Computed values

When O6 Os1 Re1 (Fm-3m) is calculated with r2SCAN meta-GGA, the volume is 13 Å³/atom.